Calculated properties

ωB97M-V//r2SCAN+rVV10 gives the reaction Hf* + F* + Hhfac(g) → Hf(hfac)* + HF(g) at a top Hf atom (originally bonded to 5 F and 1 O) on amorphous HfO2 with 6.7 F per nm² (1.19 nm² cell) (remark: not checked against measurements; a state may be metastable; one patch of a glass that a learned potential made; the surface is metastable, as it has a lower form) a reaction energy of the ligand's uptake of -0.67 eV.

RPBE//r2SCAN+rVV10 predicts that the reaction Al(HCOO)2* + F* + HCOOH(g) → Al(HCOO)3* + HF(g) at a top Al atom (originally bonded to 2 O and 2 F) on amorphous Al₂O₃ with 7.2 F/nm² (1.11 nm^2 surface supercell) (remark: not checked against measurements; a state may be metastable; one patch of a glass that a learned potential made; the surface is metastable, as it has a lower form) has a reaction energy of the ligand's uptake of 0.05 eV.